Simulation summary

| compound | space group | system | theory | remark | result |
|---|---|---|---|---|---|
| CuGaLa2Se5 | Cmc21, #36 | copper on the gallium site | r²SCAN+rVV10 with HSE06 band edges | further charges may be stable | zero phonon line (electron capture at charge -1) 0.65 eV |
| β-Ga2O3 | - | aluminum-for-gallium substitution neighboring a carbon-for-oxygen substitution | HSE06 hybrid DFT | Al_Ga–C_O(+4) has rearranged away from the named sites | net spin moment (charge +4) 0 μB |
| (10-10) CH3O3PPb surface | R-3, #148 | terminated by H (out of H2O), with H, HC (out of H3CPO), H, H, CO, O (out of HO), H2P (out of H2CP), Pb, O, HO (out of H2O) and CO beneath, from the bulk band edges | HSE06 hybrid DFT | - | ionization energy 6.82 eV |
| HfO2 | - | Ti migration by the vacancy mechanism, polar orthorhombic, on Hf's site, paired with a vacancy of Hf, charge -4 | HSE06 hybrid DFT | this method missed its lab check | migration barrier (along [0 0 1]) 2.47 eV |